Task: estimate the DFT (r2SCAN) result for Ir2La3PdSn3 in P-62m, no. 189.
Answer: mean interband ε″ (800–2500 nm) 27

Q: What does DFT (r2SCAN) give for Y3GeSe2 in P-3m1?
A: The mean interband ε″ (800–2500 nm) is 4.2.

Task: estimate the DFT (r2SCAN) result for Pt2ZrIn in Pmmn.
Answer: mean interband ε″ (800–2500 nm) 31

Task: estimate the DFT (r2SCAN) result for AcGe2IrRu in I-4m2, no. 119.
Answer: mean interband ε″ (800–2500 nm) 18